Computed values

revTPSS run on intermetallic V3Co (Pm-3n, no. 223), biaxial ε∥ = +1.6%, (001) plane (remark: doubtful) finished: density of states within about 0.2 eV of the Fermi energy = 0.748 states/eV per atom
WC run on NbMoCN (P3m1), +2.4% biaxial strain in the (0001) plane finished: density of states within about 0.2 eV of the Fermi energy = 0.407 states/eV per atom